Simulation summary

alpha-quartz SiO2 in P3221, F on O's site next to a vacancy of O, net spin 0 μB at charge +1 and 1 μB at charge 0 | HISS (remark: such values missed their lab check) | structural relaxation energy of the q = +1 state from the atomic positions of the q = 0 state: 2.23 eV | structural relaxation energy of the q = 0 state from the atomic positions of the q = +1 state: 2.53 eV
clean W(110), Cl atom (bonded to 3 W of the surface; one of 2 alike) of reacted SOCl2 (split into S (on W), O (on W) and 2 × Cl (on W)), areal coverage of 0.88 per square nanometer | RPBE ΔSCF on r2SCAN+rVV10 geometries (remark: not checked against measurements; other products may be lower) | Cl 2p3/2 binding energy shift relative to Cl bonded to S in gas-phase SOCl2 (work function of the adsorbate-free surface added): -1.99 eV
amorphous In-Ga-Zn oxide (In:Ga:Zn = 3:2:1), O atom (neighbours In at 2.03 Å (which has 4 O), Ga at 2.12 Å (4 O), In at 2.15 Å (6 O), In at 2.28 Å (5 O); 2.33 Å from the defect) at an O vacancy holding one H (charge +1; as H on metal; the missing O was bonded to 1 In, 1 Ga and 1 Zn; nearest metals Ga at 1.8 Å, Zn at 1.9 Å, In at 2.3 Å, Ga at 3.2 Å and Ga at 3.5 Å) | LAK on r2SCAN geometries (remark: such values missed their lab check; a learned potential made the glass) | electric quadrupole coupling constant C_Q of the O-17 nucleus: -1.93 MHz | EFG asymmetry parameter η: 0.64
splitting of chemisorbed CH3CH(CH3)NCHCH3 into adsorbed CH3CH(CH3)NCCH3 and a hydrogen adatom on Al-terminated Ni2Al3(10-11) | harmonic transition-state theory on r2SCAN+rVV10//rev-vdW-DF2 (remark: the same calculation in rev-vdW-DF2 missed its lab check on barriers) | log10 k_fwd (s⁻¹) at 200 °C: 9.2 | log10 k_fwd (s⁻¹) at 300 °C: 10.0 | log10 k_fwd (s⁻¹) at 400 °C: 10.5 | log10 kb (s⁻¹ per site, unit coverages) at 300 °C: 8.6 | log10 of the reactive sticking probability at 300 °C: 0.0
α-AlF3(01-12) at its sixfold site, reaction Al(acnac)* + 2 F* → Al vacancy + AlF2(acnac)(g) (acnac = 4-iminopent-2-en-2-olate) at a top Al atom (originally bonded to 6 F), 1.92 nm² cell | rev-vdW-DF2//r2SCAN+rVV10 (remark: not checked against measurements) | energy change on desorption of the etch product: 4.68 eV
wurtzite ZnO in P63mc, As on O's site, net spin 0 μB at charge +5 and 1 μB at charge +4, in a metastable form at charge +5 | HISS (remark: it has rearranged away from the named sites; one charge is never the lowest (negative U); the same atoms are lower as another defect; an unsure charge correction; one vibration describes it poorly; from an extrapolated curve; such barriers missed their lab check, and real ones can be far lower) | electron capture barrier Eb (classical, CCD, initial charge state q = +5): 0.04 eV | Marcus barrier height for electron trapping at the defect with charge +5: 0.03 eV | hole capture barrier from Marcus theory (initial charge state +4): 0.06 eV
purple gold in Fm-3m, #225, vanadium-for-Au substitution, chemical-potential range limited by precipitation of the pure elements or by vacancies forming spontaneously, without other compounds as competing phases | r²SCAN (remark: not checked against measurements) | defect formation energy of dissolved V, Au-rich chemical potentials, bulk V reference: 3.30 eV | defect formation energy of dissolved V, Al-rich chemical potentials, bulk V reference: 1.85 eV
gallium(III) nitride, Sc–Li complex (Sc_Ga–Li_Ga), charge 0, spin 1, about Cs symmetry, nucleus: Ga with 4 N at 1.89 to 1.97 Å, 3.29 Å from the atom with the most spin, mean of 2 alike | r2SCAN on HSE06 geometries (remark: the isotropic part lacks core polarization; in a test radical the isotropic part was over 25% off the all-electron value) | ⁶⁹Ga isotropic hyperfine coupling: -13.9 MHz | b(⁶⁹Ga) (axial hf term, A∥ = a + 2b): 0.45 MHz
surface reaction SiHCl3_ad → SiCl3_ad + H_ad on Si-terminated MoSi2(112) (tetragonal phase) in the presence of 8.1 coadsorbed Cl per nm², lateral cell area: 1.24 nm² | optB88-vdW//rev-vdW-DF2 (remark: the same calculation in rev-vdW-DF2 missed its lab check on clean surfaces' barriers; the surface itself rearranges; the layer has a lower arrangement that the search missed; the layer rearranges into a higher form than its reference, and a lower one may exist; may include a further rebuilding of the surface) | reaction barrier measured from the adsorbed reactant: 2.49 eV
5-atom Pt nanocluster on a bare rutile TiO2(110) support, most stable structure located, not reacted with the substrate | GGA-PBEsol (remark: the same calculation in r2SCAN+rVV10 missed its lab check; depends on the slab's thickness) | cluster binding energy per atom vs. separated adatoms on the surface (positive = bound): 1.81 eV | dissociation energy for loss of one atom as an isolated adatom: 2.42 eV | formation energy per atom with respect to bulk metal: 1.89 eV | splitting energy into 3-atom + 2-atom adsorbed clusters: 3.04 eV
reaction ScCp2Cl* → Sc(cyclo[CCHCHCHCH])CpCl* + H* on Sc/Si-terminated ScSi(010) (axes c < a < b) | rev-vdW-DF2 | carbon-hydrogen distance in the activated complex (bond being broken): 1.62 Å | ν_imag of the transition state (magnitude, slab frozen): 1086 cm-1 | net Bader charge of the adsorbate at the transition state: -1.32 e | ZPE correction to the forward barrier: -0.19 eV
ruthenium in P6₃/mmc, Al on one Ru site paired with Cl displaced from the center of a second, vacant Ru site, 96-site supercell, 2.88 Å apart, on lattice sites 2.71 Å apart, sharing 1 host neighbour, Cl beside 3 Ru | PBEsol on rescaled r2SCAN geometries (remark: the same calculation in r2SCAN missed its lab check on indium's pairs in Cu and Ag; may include binding to the vacancy beside Cl; the interaction reaches far, so further shells and periodic images may matter) | E_bind (> 0 attractive, < 0 repulsive): 0.165 eV
second transition state in the aqueous cleavage of the Si-N bond of Si(OSiH3)2(NH2)-NHSiH3 (a cluster model of silicon oxynitride) by HO2⁻ (keeping its O-O bond), 3 further explicit waters, etchant at 1 mol/L, associative path; at this point: H transfer | B3LYP-D4/C-PCM | Si–N distance to the leaving group: 1.914 Å | abs(ν_imag): 911 cm-1
clean Re(0001), ordered monolayer of the thiol C8H18S (R-SH → RS* + ½ H2, R = octyl), 5.08 molecules per square nanometre, with 1 in the computational cell | rev-vdW-DF2 (remark: this kind of calculation missed its lab check; such changes were mostly too negative) | work function shift ΔΦ on coating: -1.74 eV
molybdenum in Im-3m, #229, Rh randomly substituted for Mo, N_defects/N_sites = 3.0/100 | LDA on PBEsol geometries | density of states at the Fermi level: 0.68 states/(eV atom)
indium(III) antimonide in F-43m, #216, lithium interstitial at an intrinsic-type stacking fault with (111) fault plane, defect charge of +1 | r2SCAN (VASP) | Bader charge of Li at the lowest-energy site in the fault: 0.9 e | distance from Li to its nearest Sb neighbour at the most energetically favourable site in the fault: 2.932 Å | Bader charge on Li in the bulk-like region far from the fault: 0.9 e | smallest lithium–antimony separation well away from the fault: 2.871 Å
adsorbed CH3NC(CH2)NCH2 on θ-CuAl2(101) with mixed Al/Cu termination | optB88-vdW//rev-vdW-DF2 (remark: the same calculation in rev-vdW-DF2 missed its lab check) | formation energy referenced to gas-phase CH4, NH3 and H2: 3.80 eV
m-HfO2 (-111) slab in vacuum (P21/c, 6 cation layers), with 2 H2O taken up on each face, doped with 1 Si for Hf per 44 Å² cell, dopants in the outermost cation layer | r2SCAN+rVV10 (remark: not checked against measurements; includes a lasting rearrangement of the host) | average effective coordination number of Si: 4.0 | mean Si–ligand bond length: 1.626 Å | average Bader charge of Si: 3.21 e | mean per-bond change in bond vector at large distances from the dopants: 0.01 Å
near-interface P_In in the pseudomorphic In0.5Ga0.5As/InP(001) heterostructure, 3.8 Å into the InP from interface 1, site bonded to 4 P | HISS (remark: one site in one model; the same calculation in HSE06 missed its lab check) | Hubbard U of the defect level, U_eff, with q = +1 as the middle charge state: 0.13 eV | Hubbard U of the defect level, U_eff, with q = 0 as the middle charge state: 0.79 eV
IGZO in R3m, #160, Gd-for-Zn substitution, ordered approximant, +1 charged defect, excl. free-carrier scattering, directional avg. | r2SCAN + T-matrix and Boltzmann transport (remark: this method missed its lab check on dopants that give free carriers; the defect's scattering is probably a little low; the real, disordered material conducts heat much less well) | n_defect for a 10% reduction in κL at 300 K: 1.3e+19 per cm³ | n_defect for a 50% reduction in κL at 300 K: 3.1e+20 per cm³
an O vacancy with added H and OH near the interface of nitrided SiO2 on the polar faces of 4H-SiC, 0.9 Å into the amorphous SiO2 from interface 1, the Si face, (0001), of 4H-SiC against nitrided SiO2 | HISS (remark: one site in one model; a lower structure may be missing; its rebonding leaves an atom further out short of a bond; the defect moves or rebonds away from this site; not checked against measurements) | binding energy (positive if bound) relative to a free H atom and a free OH radical (charge +1 before and after): 7.00 eV
gallium(III) arsenide, Au-for-Ga substitution, charge +1, spin 3/2, about C3v symmetry, nucleus: As with 4 Ga at 2.45 to 2.46 Å, 6.19 Å from the atom with the most spin, mean of 6 alike | DD-PBE0 on HSE06 geometries (remark: the ground state is unsure; the isotropic part lacks core polarization) | ⁷⁵As isotropic hfcc: 3.06 MHz | ⁷⁵As dipolar hyperfine coupling A_dip (A∥ = A_iso + 2A_dip): 5.51 MHz
freestanding (100)-oriented antipolar Pbca HfO2 thin film with a thickness of 6 cation layers, hkl in the 10.0 × 5.2 × 5.0 Å cell setting, 2 HF/26 Å² adsorbed on each face | HSE06 on r2SCAN+rVV10 geometries (remark: not checked against measurements; the bare film is only metastable) | ΔE per adsorbed HF with respect to the clean film (negative when adsorption is favored): -2.269 eV
single Ti adatom at a B-type step on Ti(0001) | GGA-PBEsol (remark: functionals disagree on its spin) | E(step foot) − E(terrace): -0.842 eV